DFT results

## Si5GeN8 (Pm), O substituting for N (site 1 of 8), 1 in 16
MACE-MPA-0+D3(BJ) (machine-learned potential) results
substitution energy: -1.9 eV

## zinc-blende CuCl(110) surface (F-43m, No. 216), film 17.3 angstroms in thickness
PBE+D3(BJ) results
remark: doubtful: the cells may differ in a second way, such as a distortion that only some of them made, so their differences needn't come from the stated change
ionization potential (IP): 5.4 eV

## TaSn2S5Se (P3m1)
r2SCAN+D3(BJ) results
unit-cell parameter a: 3.584 angstrom
c-axis lattice parameter: 17.93 angstrom

## monoclinic ordered Ge0.5Si0.5O2(010) surface (P21/c, No. 14), film 6.6 angstroms in thickness
DFT-PBE results
CBM depth below vacuum: 5.6 eV

## Al4As2SbP (R3m), neutral As-on-Al antisite (next to 1 As and 3 Sb), 32-atom cell, from the pure elements
DFT-PBEsol results
remark: doubtful: it includes the strain energy of another functional's geometry
defect formation enthalpy ΔHf: 1.5 eV

## trigonal MoW2TaN4 (P-3m1, No. 164)
DFT-r2SCAN results
near-Fermi-level density of states (DOS, window half-width ≈ 0.4 eV): 0.409 states/eV per atom

## rhombohedral VS2O8 (R3, No. 146), neutral vacancy on the oxygen sublattice (site 3 of 8), supercell size: 33 atoms
DFT-HSE06 results
remark: doubtful
computed max. energy gap near EF: 2.500 eV

## monoclinic Ta2YLaO8 (C2, No. 5), neutral vacancy on the tantalum sublattice (site 2 of 2), 24 atoms per supercell, pure elements as reference
DFT-PBEsol results
defect formation enthalpy ΔHf: 13.1 eV

## ordered In0.5Ga0.5Te, neutral vacancy on the tellurium sublattice (next to 3 Ga) in a sheet, supercell size: 36 atoms
DFT-PBEsol results
CBM depth below vacuum: 4.7 eV

## monoclinic PdPtSi2(010) surface (P21/m, No. 11), film 3.6 angstroms in thickness
DFT-PBE results
work function Φ: 4.9 eV

## orthorhombic BN (Fmm2, No. 42), two-dimensional (2D) nanosheet, 4 layers thick
DFT-PBE results
CBM depth below vacuum: 2.0 eV
experiment: BN (cubic, F-43m): electron affinity -0.3 eV

## rhombohedral AlGaIn3As5(11-20) surface (R3m, No. 160), film 8.4 angstroms in thickness
DFT-PBEsol results
ionization potential (IP): 5.0 eV